DFT results

Formula & Space group & Theory & VB1–VB2 splitting [eV] \\
\hline
monoclinic WSb2O6 & P2_1 & r²SCAN & 0.31 \\
C13H16N4OS & P-1 & r2SCAN+rVV10 & 0.01 \\
CsPrW2O8 & C2/c & r²SCAN & 0.02 \\
tetragonal (H5O2)2(SeO4) & P-42_1c & r2SCAN+rVV10 & 0.00 \\
TlYHgF6 & P312 & r²SCAN & 0.89 \\
monoclinic Ac(HF)(BF4)2F & P2_1/m & r²SCAN & 0.06 \\
rhombohedral CdGa4P4S & R3m & r²SCAN & 0.00 \\
SrZnCl4 & I41/a & r2SCAN+rVV10 & 0.00 \\
triclinic C6H6I2N2O & P-1 & r2SCAN+rVV10 & 0.06 \\
FrCuThS3 & Cmcm & r2SCAN+rVV10 & 0.00 \\
RbCa2IO6 & Pnnm & r²SCAN & 0.00 \\
barylite-2O BaBe2Si2O7 & - & r²SCAN & 0.00 \\
triclinic BaSi7P10 & P1 & r²SCAN & 0.34 \\
triclinic C14H18N2O5 & P-1 & r2SCAN+rVV10 & 0.00 \\
NH4Ge3O4(BO4) & P-1 & r²SCAN & 0.02 \\
trigonal Cs3CaCd2Br9 & P-3m1 & r2SCAN+rVV10 & 0.00 \\